{"formula": "α-cristobalite SiO2(101) with 4.9 single silanols per nm²", "case": "etch step (*O)Si(OH)3 + H3PO4(g) → *OH + Si(OH)3(OPO(OH)2)(g) (H3PO4 breaking the last Si-O back bond; once the site has reacted with 2 H2O), 1.63 nm² cell", "xc": "r²SCAN+rVV10", "remark": "not checked against measurements", "adsorption energy E_ads before reaction (negative = exothermic) [eV]": -1.38, "energy of the separated products relative to the separated reactants [eV]": 0.56, "ΔE_r for the most favorable site identified (isolated reactants → isolated products) [eV]": 0.38}
{"formula": "Si(100)(2×1) with two F atoms per dimer (one on each Si)", "case": "etch step (*Ge)(*Si)(*SiF)SiF + HF(g) → (*Si)(*SiF)SiF2 + *GeH (HF breaking the Si-Ge back bond; Ge in place of one of the site's Si neighbours), 1.18 nm² cell", "xc": "HSE06-D3(BJ)//r²SCAN+rVV10 with a ωB97M-V cluster correction", "remark": "not checked against measurements", "adsorption energy E_ads before reaction (negative = exothermic) [eV]": -0.33, "ΔE (separated reactants → product) [eV]": -0.57}